r2SCAN run on MgSnC2O6 (R-3, rhombohedral), Ge-for-C substitution (Ge_C), 1 of 14 replaced finished: calculated largest Eg near the Fermi energy = 3.913 eV, calculated energy of the lowest unoccupied state relative to the highest occupied state = 3.913 eV